compound; symmetry; system; method; result
Cs2Te3; Cmc21; -; PBE; hole effective mass (harmonic mean over directions) 1.091 m_e
MgCdZn6O8; Cm; -; LDA; average electron effective mass 0.14 m_e
Hf3Se5S; P31m; 2D sheet, 2 ML; PBE0@PBE; ionization potential 6.45 eV
Ge3Si2C3; P3m1; neutral V(Ge) (site 2 of 3), 32 atoms/cell; PBE; "average outward movement of the atoms coordinating the defect site -0.397 Å; maximum change in position of a host atom 0.474 Å"